First-principles data

PW6B95-D3(BJ)//ωB97X-D3(BJ) gives the homogeneous gas reaction WOCl<sub>4</sub> + SiH<sub>2</sub>Cl<sub>2</sub> → W(SiH<sub>2</sub>ClO)Cl<sub>5</sub> (addition route) (remark: not checked against measurements) an enthalpy barrier at 298 K with respect to the free reactants on the singlet potential energy surface of 74.5 kJ/mol.
optB88-vdW//rev-vdW-DF2 gives the reaction HCHO* → CH2* + O* on Ru(10-15) (remark: the same calculation in rev-vdW-DF2 missed its lab check) an E<sub>a</sub> from the adsorbed reactant of 0.78 eV and a transition-state level on the energy profile, with the gas-phase reactant as zero of -1.01 eV.
optB88-vdW//rev-vdW-DF2 gives the reaction SiH* → H* + Si* on Si-terminated MnP-type RhSi(011) (axes b < a < c) (remark: not checked against measurements) a reaction energy relative to isolated adsorbed species, without coadsorbate interactions of -0.28 eV.
r2SCAN+rVV10 gives a slab model of the orthorhombic Pca21 HfO<sub>2</sub> (100) surface (free-standing, 6 cation layers) (polar axis c, with 1 NH3 taken up on each face per 25 Å² cell) (remark: not checked against measurements; sensitive to the arrangement of H) an average bond length d of NH<sub>2</sub> with 2 cation neighbors on the higher-vacuum-level side of 2.23 Å, an average net Bader charge of NH<sub>2</sub> with 2 cation neighbors at the higher-vacuum-level surface of -0.57 e, a mean cation–O bond length for 2-coordinate O on the higher-vacuum-level side of 2.00 Å, a mean Bader charge on O atoms coordinated to 2 cations on the higher-vacuum-level face of -1.26 e, a mean cation–O bond length for 3-coordinate O on the higher-vacuum-level side of 2.14 Å and a mean Bader charge on O atoms coordinated to 3 cations on the higher-vacuum-level face of -1.35 e.
r2SCAN+rVV10 gives the reaction Si-CH3 + H2O → Si-OH + CH4 of one molecule with one Si-CH3 bond in OSG network (SiCOH) of composition Si<sub>30</sub>C<sub>10</sub>O<sub>55</sub>H<sub>30</sub> with a third as many CH3 groups as silicon atoms (at one 1.83 Å bond picked as typical, with the attacked Si bonded to O at 1.61, O at 1.63, O at 1.65 and C at 1.83 Å, and the leaving C to 3 H and 1 Si at angles of 110°, 111° and 112° to the bond, at the transition state) (remark: the glass is a bond-switching model) a Bader charge on Si at the site of attack of 3.20 e, a leaving C Bader charge of -0.68 e, a QTAIM charge of the molecule's O atom of -1.34 e and a partial charge (Bader) on the transferred H of 0.43 e.
HSE06 gives H_Se in free-standing monolayer 2H-WSe<sub>2</sub> (remark: such values missed their lab check) a (+/0) CTL above the VBM of 0.53 eV, a (+/0) CTL below the CBM of 1.55 eV, an ε(+1/0) − E<sub>vac</sub> of -4.95 eV, a (0/−) CTL above the VBM of 1.58 eV, a (0/−) CTL below the CBM of 0.50 eV and an ε(0/-1) − E<sub>vac</sub> of -3.90 eV.
r2SCAN+rVV10 predicts that Mo(NtBu)2(NMe2)2 adsorbed on bare Co(0001) (coverage 0.68 per nm², intact) (remark: partly dissociated, with a bond stretched by over 18%) has a shortest Mo(adsorbate)-Co(surface) bond length of 2.32 Å, a shortest N(adsorbate)-Co(surface) bond length of 1.95 Å, a maximum adsorption-induced Mo–N bond length change of 0.365 Å, a maximum adsorption-induced C–N bond length change of 0.067 Å and a maximum adsorption-induced C–H bond length change of 0.018 Å.
r2SCAN on r2SCAN+rVV10 geometries gives the reaction Si-O + H2O → Si-OH + H-O of one molecule with one Si-O bond in a-SiOₓ (x = 1.5, Si<sub>44</sub>O<sub>66</sub> model) (at one 1.63 Å bond picked as typical, with the attacked Si bonded to 4 O, and the leaving O to 2 Si at an angle of 156° to the bond) (remark: not checked against measurements; the glass is a bond-switching model) an encounter complex energy relative to the infinitely separated molecule and glass of -0.27 eV.
r2SCAN molecular dynamics gives one impact of a neutral 75 eV Ar atom on clean Si(100)-p(2×2) with buckled dimers (incident along the normal, aimed at a point 0.1 Å from the highest Si atom, on a line that passes 0.10 Å from Si at the top and 1.82 Å from Si 1.4 Å below the top, slab at 0 K) (remark: not checked against measurements; one trajectory, not a mean) a reflected Ar kinetic energy of 1.14 eV, a fraction of incident energy retained by the reflected Ar of 1.5 %, an angle of reflection θ<sub>r</sub> of Ar relative to the normal of 23 ° and a total scattering angle of reflected Ar with respect to the incident beam direction of 157 °.
r2SCAN-D4//ωB97X-D3(BJ) gives the gas-phase dissociative ionization e⁻ + InMe(NMe3) → InMe⁺ + NMe3 + 2 e⁻ (remark: not checked against measurements) a 0 K thermochemical limit for the reaction of 7.77 eV.
LDA on r2SCAN+rVV10 geometries gives (111)-oriented polar orthorhombic ZrO<sub>2</sub> (space group Pca2_1) between short-circuited nitrogen-terminated MoN(0001) electrodes (6 cation planes thick, NiAs-type MoN strained to fit the film, abrupt single-domain model, polarization counted from cubic fluorite) (remark: the same calculation in HSE06 missed its lab check; an electrode reconstructed; the film became distorted at an interface) an electron barrier Φ<sub>e</sub> at the interface with negative bound polarization charge of 2.49 eV, an n-type Schottky barrier with polarisation pointing towards the interface of 2.24 eV, a hole barrier Φ<sub>h</sub> at the interface with negative bound polarization charge of 1.32 eV and a Schottky barrier for holes Φ<sub>Bp</sub> (P toward the contact) of 1.57 eV.
r2SCAN+rVV10 gives one CO2 molecule in SiO<sub>2</sub> (amorphous) (at one cell's lowest site, centred 3.17 Å from the nearest atom of the undisturbed glass, closest contact O to O 3.04 Å, at rest) (remark: a learned potential made the glass) a 7th highest harmonic vibrational wavenumber of the guest in the rigid glass of 60 1/cm, a 8th highest harmonic vibrational wavenumber of the guest in the rigid glass of 50 1/cm and a 9th highest harmonic vibrational wavenumber of the guest in the rigid glass of 40 1/cm.
LDA gives tetragonal (P42/nmc) Hf0.5Zr0.5O2 with Mg on 9.38% of the cation sites and compensating vacancies on 4.69% of the O sites (stress-free, one quasi-random Zr15Hf14Mg3O61 cell) (remark: not checked against measurements) a min(a<sub>pc</sub>, b<sub>pc</sub>, c<sub>pc</sub>) of 5.013 Å, a pseudocubic lattice parameter b<sub>pc</sub>, with a<sub>pc</sub> ≤ b<sub>pc</sub> ≤ c<sub>pc</sub> of 5.015 Å and a pseudocubic long-axis length of 5.051 Å.
HISS + one-dimensional multiphonon theory with HSE06 coupling predicts that a Ga vacancy defect in wurtzite GaN (P6<sub>3</sub>mc) (net spin 3 μB at charge 0 and 2 μB at charge -1) (remark: the spin is unsure; from an extrapolated curve; other routes probably dominate; such values missed their lab check badly, and real capture can be far faster) has a direct MPE electron capture cross section at 300 K (initial charge 0) of 1.9e-24 cm² and a direct MPE hole capture cross section at 300 K (initial charge -1) of 2.2e-19 cm².
r²SCAN predicts that Mo-terminated A15 Mo3Si(111) with a flat, clean surface (primitive surface cell) (remark: not checked against measurements) has an interband reflection probability of electrons of 0.75.
HSE06 on r2SCAN geometries gives an In atom (bonded to 6 O; 3.72 Å from the defect) at an O vacancy (charge 0; the missing O was bonded to 1 In, 1 Ga and 1 Zn; nearest metals Ga at 1.5 Å, Zn at 1.7 Å, In at 2.4 Å, Zn at 3.2 Å and In at 3.7 Å) in amorphous In-Ga-Zn oxide (In:Ga:Zn = 5:1:6) (remark: such values missed their lab check, which had only other elements; a learned potential made the glass; the sign means little, as η is near 1) an indium-115 quadrupolar coupling C_Q of 214 MHz.
DD-RSH-CAM gives B on O's site in hexagonal La2O3 (P-3m1) (on the 1a site with 6 La + 6 O neighbours at a mean 2.94 Å) (remark: r2SCAN misplaces the host's 4f levels; an unsure finite-size correction; the host's gap may be too wide) a (5+/3+) CTL above the VBM of 4.31 eV and a (5+/3+) CTL below the CBM of 1.97 eV.
B2GP-PLYP-D3(BJ)//ωB97X-D3(BJ) predicts that the gas-phase dissociative electron attachment e⁻ + AlH2(nBu) → AlH(nBu) + H⁻ (remark: not checked against measurements) has a 0 K thermochemical limit for the reaction of 3.02 eV.
r2SCAN+rVV10 gives GaN with dual cation substitution by Zn (4.17%) and Zr (4.17%) in the layered-hexagonal (h-BN-type) phase, layers held planar (stress-free, one quasi-random Ga44Zn2Zr2N48 cell) (remark: not checked against measurements) a total energy relative to the wurtzite structure of 427.0 meV per formula unit.
r²SCAN gives an O atom (bonded to 2 In and 1 Ga; 2.94 Å from the defect) at interstitial H (charge +1; as a hydroxyl; nearest metals Ga at 2.4 Å, In at 2.7 Å, In at 2.8 Å, Ga at 2.9 Å and Zn at 3.0 Å) in amorphous In-Ga-Zn oxide (In:Ga:Zn = 2:1:1) (remark: not checked against measurements; a learned potential made the glass; without the cell's charged background, about 0.2 eV higher per unit of positive charge; with the core hole its sign may differ) a ΔE<sub>B</sub>(O 1s, initial state) with respect to the pristine-film O average of -0.07 eV and a defect-induced initial-state shift in the O 1s binding energy of the same atom of 0.11 eV.
transition-state theory on rev-vdW-DF2//r2SCAN+rVV10 predicts that the reaction N-H* + Hf(NMe2)4 → N-Hf(NMe2)3* + HNMe2 (Hf(NMe2)4 = tetrakis(dimethylamido)hafnium) at a full inhibitor layer of methanesulfonic acid (bound by MeSO3H + NH2* → CH3SO3* + NH3; 3.4 per nm²), less one molecule per cell, on amorphous Si<sub>3</sub>N<sub>4</sub> with surface densities of 4.3 NH<sub>2</sub> and 4.3 NH per nm² (1.16 nm² cell, gas at 10 Pa) (remark: not checked against measurements; its edge-sharing tetrahedra may be unusually reactive; one patch of a glass that a learned potential made; the slab has a lower form; with estimated vibrations) has an activation energy for reaction out of the adsorbed state from the Arrhenius equation at 250 °C of 1.45 eV, a log10 of the surface reaction rate constant relative to the adsorbed state, k in s⁻¹, T = 250 °C of -0.8, a log10(k_−1/s⁻¹) for the reverse step at 250 °C of 9.3 and a log10 of the reactive uptake coefficient at 250 °C of -18.3.
ωB97X-D3(BJ) gives gaseous PtH⁺ (singlet, cation of: platinum monohydride) (remark: the ion may have a lower form) a Pt partial atomic charge (Hirshfeld) of 0.91 e and a H partial atomic charge (Hirshfeld) of 0.09 e.
r2SCAN+rVV10 gives the reaction Si-C + HCl → Si-Cl + H-C of one molecule with one Si-C bond in carbon-bridged OSG (SiCOH) with bridging CH<sub>2</sub>:O = 1:3 (model Si<sub>32</sub>C<sub>16</sub>O<sub>48</sub>H<sub>32</sub>) (at one 1.84 Å bond picked as typical, with the attacked Si bonded to 3 O and 1 C, and the leaving C to 2 H and 2 Si at angles of 105°, 106° and 132° to the bond) (remark: this method missed its lab check on reaction energies; the glass is a bond-switching model) a reaction Gibbs energy at 25 °C and 1 bar partial pressure of each gas of 1.08 eV, a reaction Gibbs energy at 400 °C and 1 bar partial pressure of each gas of 1.66 eV and a reaction Gibbs energy at 900 °C and 1 bar partial pressure of each gas of 2.42 eV.
HISS gives an O vacancy near the interface of amorphous Al2O3 on amorphous InGaZn4O7 (6.4 Å into the amorphous InGaZn4O7 from interface 1, at a site bonded to 1 Ga + 1 In + 2 Zn) (remark: one site in one model; not converged with the cell's size; a lower structure may be missing; the same calculation in HSE06 missed its lab check) a U_eff = E(q+1) + E(q−1) − 2E(q) at q = +1 of -0.65 eV.